DFT results

rock-salt indium monoselenide (Fm-3m), at 1.5 GPa / PBEsol / bulk elastic modulus 68 GPa; vs measured: InSe (rock-salt, Fm-3m): bulk modulus = 51.2 GPa (high-pressure phase, extrapolated to zero pressure, powder XRD)